Cs3RbTc2O8 (space group C2/m) by r2SCAN shifted to the HSE06 gap → zero-frequency electronic refractive index 1.83, electronic contribution to the dielectric constant 3.34, refractive index n (λ = 589 nm) 1.62, long-wavelength Δn 0.026, birefringence Δn at 589 nm 0.293, E_onset (direct absorption, α = 1/μm) 1.63 eV